SrYbAsI (space group R3m) by r²SCAN+rVV10 → volume 31.7 Å³/atom
HfZr$_2$Ru$_5$Si$_2$ (space group P4/mbm) by r²SCAN → shear modulus 118 GPa, Young's modulus 301 GPa, Poisson ratio 0.27, density 9.76 g/cm³, hydrostatic bulk modulus 218 GPa, universal anisotropy index 0.09
Sc$_5$Co$_4$In (space group P4/mmm) by r²SCAN → absorption of a small sphere in water (400 to 700 nm) 12 μm²/μm³, absorption of a small sphere in water (700 to 1350 nm) 6.9 μm²/μm³
Zr$_2$Te (space group C2/m) by r²SCAN+rVV10 → volume 24.8 Å³/atom
HfSe$_4$Br$_2$Cl$_4$ (space group P$\bar{1}$) by r²SCAN+rVV10 → electrons per atom (filled shells, Hf 5d) 2.4, electrons per atom (filled shells, Se 4p) 3.7, electrons per atom (filled shells, Br 4p) 5.4, band centre from the valence band top (filled shells, Br 4p) -1.30 eV, electrons per atom (filled shells, Cl 3p) 5.4, band centre from the valence band top (filled shells, Cl 3p) -1.63 eV
ScTaS$_4$ (space group P2/m) by r²SCAN+rVV10 shifted to the HSE06 gap → refractive index at 589 nm (at 25° from c) 3.37, refractive index at 589 nm (at 26° from a) 4.31, refractive index at 589 nm (along b) 4.54
Cs4RbK3Cl8 (space group R-3m) by r²SCAN+rVV10 → electrons per atom (filled shells, Cs 5p) 6.0, band centre from the valence band top (filled shells, Cs 5p) -5.90 eV, electrons per atom (filled shells, Rb 4p) 6.0, band centre from the valence band top (filled shells, Rb 4p) -8.07 eV, electrons per atom (filled shells, K 3p) 6.0, band centre from the valence band top (filled shells, K 3p) -10.90 eV
Ni$_3$Mn$_2$Cr(PO$_4$)$_6$ (space group P1) by r²SCAN+U → mean Bader charge (Ni) 1.54 e, mean Bader charge (Mn) 1.92 e, mean Bader charge (Cr) 2.16 e, mean Bader charge (P) 3.89 e, mean Bader charge (O) -1.42 e